adsorbate-free β-Si$_{3}$N$_{4}$(0001), etch step CCl4(g) → CCl3 (near the surface, with no covalent bond to it) + Cl (on 1 Si), where the CCl3 is held as a cation (CCl4 breaking its C-Cl bond), 1.50 nm² cell by HSE06-D3(BJ)//r²SCAN+rVV10 (remark: the surface is metastable, as it has a lower form) => calculated electronic gap of the starting thin slab model, counting surface states 3.77 eV, energy of the highest occupied state of the initial slab, referenced to vacuum -6.76 eV, slab LUMO energy vs. vacuum before the reaction step -2.99 eV
gaseous BMe2(NMe2), name: (dimethylamino)dimethylborane by PBE0-D3(BJ)//ωB97X-D3(BJ) (remark: not checked against measurements) => ionization energy (adiabatic) 8.21 eV
Si–N bond cleavage in Si(NH$_{2}$)$_{2}$F-NHSiH$_{3}$ (silicon nitride cluster model) via acid hydrolysis with aqueous H$_{3}$O⁺, no further explicit waters, etchant at 1 mol/L, associative path by DLPNO-CCSD(T)/CBS//B3LYP-D4 plus ωB97M-V/SMD solvation (remark: this method missed its lab check; the change with temperature is unreliable; probably overstates the barrier, as another protonated group would leave first; a lower path may exist; with so few waters the separated reactants lie too high, so the etchant seems too reactive; ωB97M-V's Si-N barriers are far below those from measured etch rates) => log10 of the Eyring rate constant per bond (s⁻¹) at 80 °C and 1 M etchant -7.5, log10 of the Eyring rate constant per bond (s⁻¹) at 160 °C and 1 M etchant -3.7
threefold-coordinated Si atom bonded to two Ge and one Si close to the interface between a HfO$_{2}$/SiO$_{2}$ bilayer and Si$_{0.75}$Ge$_{0.25}$(001) epitaxially strained to Si, 0.6 Å into the Si0.75Ge0.25 from interface 4, the lower (001) face of Si0.75Ge0.25 against SiO2, total charge 0, reaction: Si-F + H2O → Si-OH + HF by r²SCAN+rVV10 (remark: one path at one site in one model; not checked against measurements) => energy barrier from the initial state to the transition state 1.59 eV, reverse barrier 1.33 eV, reaction energy, ΔE 0.26 eV
Co(CH$_{3}$N(CH$_{3}$)CH$_{2}$CHN(CH$_{3}$)CH$_{3}$)* → Co* + CH$_{3}$N(CH$_{3}$)CH$_{2}$CHN(CH$_{3}$)CH$_{3}$* on Co(0001) by optB88-vdW//rev-vdW-DF2 (remark: the same calculation in rev-vdW-DF2 missed its lab check) => activation barrier relative to the adsorbed reactant 0.92 eV
bare Mo(110), ordered monolayer of the sulfonic acid C18H38O3S (R-SO3H → RSO3* + ½ H2, R = octadecyl), 3.58 molecules per nm², 1 per cell by rev-vdW-DF2 (remark: this kind of calculation missed its lab check; such changes were mostly too negative) => overlayer-induced change in work function ΔW -2.71 eV
surface reaction N(CH$_{3}$)$_{3}$_ads → CH$_{3}$N(CH$_{2}$)CH$_{3}$_ads + H_ads on single-crystal Pt(111) by rev-vdW-DF2 (remark: this method missed its lab check) => activation barrier relative to the adsorbed reactant 0.74 eV, transition-state energy relative to the gas-phase reactant -0.67 eV
amorphous In-Ga mixed oxide with a molar In-to-Ga ratio of 1:2, In atom (neighbours O at 2.05, 2.16, 2.23, 2.28, 2.29, 2.33 and 2.56 Å; nearest metal Ga at 3.03 Å), defect-free, quenched sample 1 by r2SCAN meta-GGA (remark: not checked against measurements; a learned potential made the glass) => In 1s BE shift (initial state only) vs. mean In BE of the defect-free film -0.13 eV
HfO$_{2}$/SiO$_{2}$:N/Si(001), O atom (bonded to 2 Hf at 1.94 to 1.97 Å with an angle of 148°; 1.5 Å into the amorphous HfO2 from the SiO2/HfO2 interface nearest the channel's upper face) in a stack by PBEsol ΔSCF on HSE06 geometries (remark: atoms' shifts narrowly missed their lab check; one small model of the interface; includes this model's interface dipole) => O 1s XPS chemical shift referenced to the mean line in the interior of the amorphous SiO$_{2}$ above the channel -1.91 eV, O 1s initial-state shift with respect to the average binding energy in the interior of the amorphous SiO$_{2}$ on top of the channel -0.78 eV, screening term in ΔE$_{B}$(O 1s), with zero at the interior mean of the a-SiO$_{2}$ film on the top surface of the channel -1.13 eV
low-density a-InGaZnO$_{4}$ (ρ = 5.53 g/cm³), O atom (bonded to 2 In, 1 Ga and 1 Zn; 2.66 Å from the defect) at interstitial H (charge -1; as H on metal; nearest metals Ga at 1.6 Å, In at 2.5 Å, In at 2.5 Å, Zn at 2.6 Å and Ga at 2.6 Å) by LAK on r²SCAN geometries (remark: such values missed their lab check; a learned potential made the glass; usually not the lowest form at this charge) => ¹⁷O quadrupolar coupling constant C_Q -1.67 MHz
reaction Me-amd* → CH3NC(CH2)NCH3* + H* on Si-terminated MnP-type RhSi(011) (axes b < a < c), Me-amd: N,N'-dimethylacetamidinate by rev-vdW-DF2 (remark: this method missed its lab check) => activation barrier relative to the adsorbed reactant 1.18 eV
gas-phase dissociative attachment (e + AuCl(PF$_{3}$) → PF$_{3}$⁻ + AuCl) by ωB97M-V//ωB97X-D3(BJ) (remark: not checked against measurements) => thermodynamic threshold (T = 0 K) 2.55 eV
gas-phase reaction B(iBu)3 → BH(iBu)2 + Me2C=CH2 by transition-state theory on CCSD(T)//ωB97M-V (remark: not checked against measurements) => log10 of the high-pressure-limit rate constant in s⁻¹ at 200 °C -0.2, log10 of the high-pressure-limit rate constant in s⁻¹ at 300 °C 2.2, log10 of the high-pressure-limit rate constant in s⁻¹ at 400 °C 3.8
Al(dmap)Cl adsorbed on Al-terminated θ-CuAl2(001), dmap: 1-dimethylamino-2-propoxide by RPBE//rev-vdW-DF2 (remark: the same calculation in rev-vdW-DF2 missed its lab check) => formation energy (against Al(s), CH4(g), H2O(g), NH3(g), HCl(g) and H2(g)) 2.85 eV
alpha-cristobalite SiO$_{2}$ (101) surface, single silanol coverage 4.9 /nm², reaction O-WF5* + AlEt3 → O-WEtF4* + AlEt2F (ligand swap with a co-reactant; following O-H* + WF6 → O-WF5* + HF; the grafted W is bonded to one O of the surface), 1.63 nm² cell by HSE06-D3(BJ)//r²SCAN+rVV10 with a ωB97M-V cluster correction (remark: not checked against measurements; the saddle covers only part of the step) => surface reaction barrier from the adsorbed reactant, E$_{act}$ 0.65 eV, saddle-point energy relative to the separated reactants -0.69 eV, reverse activation energy from the adsorbed products 1.54 eV, effective energy barrier including the desorption step (largest climb from any state to any later state) 1.65 eV
Cl adsorbed on Si(100)-(2×1):F, one F per dimer atom, coverage 0.85 per nm² by RPBE-D3//r²SCAN+rVV10 (remark: not checked against measurements; a bond of the surface opens) => energy of adsorption, negative when adsorption is favorable -2.31 eV, adsorption energy relative to ½ Cl$_{2}$ -1.02 eV
oxygen vacancy with incorporated fluorine near the interface between amorphous Al$_{2}$O$_{3}$ and the amorphous In$_{3}$GaZn$_{2}$O$_{8}$ beneath it, 0.4 Å into the amorphous Al2O3 from interface 1 by HISS (remark: one site in one model; shallow levels aren't counted) => thermodynamically stable charge state for all Fermi levels in the gap of amorphous In$_{3}$GaZn$_{2}$O$_{8}$ 1 e
HCl adsorbed on the clean Cu(100) surface, coverage 0.99 per nm², intact by rev-vdW-DF2 (remark: the same calculation in r2SCAN+rVV10 missed its lab check; at best metastable, as a reacted form is lower in r2SCAN+rVV10) => energy of adsorption, negative when adsorption is favorable -0.21 eV
F_i in a-In-Zn-O (In:Zn = 1:1), charge -1, as a fluoride ion, with F bonded to Zn at 2.07 Å, In at 2.27 Å, Zn at 2.50 Å by r2SCAN meta-GGA (remark: a learned potential made the glass) => harmonic frequency of the defect's highest localized mode with the host clamped 314 cm⁻¹, Bader charge on that F atom -0.81 e
ZnO in the wurtzite structure, (0001) film at +1% biaxial strain, uniform polarization reversal through the layered hexagonal structure by r²SCAN+rVV10 (remark: not checked against measurements) => polarization switching barrier 197.8 meV per formula unit
amorphous Ga-Zn mixed oxide with a molar Ga-to-Zn ratio of 1:2, O atom (bonded to 1 Ga and 3 Zn; 2.63 Å from the defect) at an O vacancy holding two H (charge +2; as one H on metal and a hydroxyl; the missing O was bonded to 1 Ga and 3 Zn; nearest metals Ga at 1.9 Å, Zn at 1.9 Å, Zn at 2.1 Å, Zn at 2.8 Å and Zn at 3.3 Å) by LAK on r²SCAN geometries (remark: such values missed their lab check; a learned potential made the glass) => ¹⁷O quadrupolar coupling constant C_Q -2.06 MHz
InP (indium monophosphide) (No. 216), Si_P at the (111) intrinsic stacking fault, charge -1 by r²SCAN (VASP) (remark: not checked against measurements; uncertain by about 0.005 eV from the potential step across the fault) => dopant segregation energy at the site closest to the fault plane, taken from the side of the polar fault with the lower dopant energy, negative values meaning segregation is favored 0.029 eV, dopant segregation energy at the most favorable site near the fault, taken from the side of the polar fault with the lower dopant energy, negative values meaning segregation is favored 0.007 eV
vapor-phase conversion of Hf(CH$_{3}$O)$_{4}$ and AlH$_{3}$ into HfH(CH$_{3}$O)$_{3}$ and AlH$_{2}$(CH$_{3}$O) by exchange of ligands by transition-state theory with Eckart tunneling on PW6B95-D3(BJ)//ωB97X-D3(BJ) (remark: not checked against measurements; in ωB97M-V at 300 °C it's limited by the products' separation, so only an upper bound; overstated, as the saddle lies below the reactants; the pair may be trapped as a complex) => log₁₀[k$_{∞}$(100 °C)/(cm³ molec⁻¹ s⁻¹)] -11.3, log₁₀[k$_{∞}$(200 °C)/(cm³ molec⁻¹ s⁻¹)] -10.4, log₁₀[k$_{∞}$(300 °C)/(cm³ molec⁻¹ s⁻¹)] -9.9, log₁₀[k$_{∞}$(400 °C)/(cm³ molec⁻¹ s⁻¹)] -9.6
atomic H adsorbed on Ru(0001) precovered with 2.5 (Cp) per nm², 1.59 nm² cell by rev-vdW-DF2 (remark: this method missed its lab check on clean surfaces) => E$_{form}$ (ref. H$_{2}$(g)) -0.74 eV